Computed values

When Na3AlCSe [Ima2] (+2% biaxial strain in the (001) plane, other dimensions held) is calculated with DFT-PBEsol, the average distance from each atom to its closest neighbor is 2.443 angstrom, the shortest Se–X distance (X in the first shell) is 2.720 angstrom and the maximum distance from Se to its first-shell neighbors is 3.270 angstrom. We ran DFT-PBE on ZnS [P6$_{3}$mc] ((0001) biaxial strain, ε = +2%) and found that its m$_{e}$* is 0.18 m₀. Experimentally, unstrained ZnS (phase not stated) has an electron mass of 0.28 m_e (300 K).